DFT results

Task: estimate the rev-vdW-DF2 result for a two-dimensional (2D) nanosheet of PtS2 (P-3m1, no. 164) (1 layer).
Answer: conduction band minimum below the vacuum level 4.7 eV

Task: estimate the r²SCAN+D3(BJ) result for a two-dimensional (2D) nanosheet of In2SbI (P63mc, no. 186) (3 layers) (remark: doubtful).
Answer: ionization potential (IP) 3.8 eV

Q: What does DFT (LDA) give for neutral Si on the Ge site (Si(Ge)) (site 1 of 2) in Si2CGe (R3m, no. 160) (32-atom cell)?
A: The DOS within ~0.4 eV of E_F is 0.206 states/eV per atom.

Q: What does DFT (PBEsol) give for IrCoAl2 (P4/mmm, no. 123)?
A: The DOS within ~0.2 eV of E_F is 0.314 states/eV per atom, the average band velocity magnitude at E_F is 3.927 10⁵ m/s, the near-E_F spin polarization is 14.65 % and the highest spin magnetic moment among all atomic sites is 0.245 μB.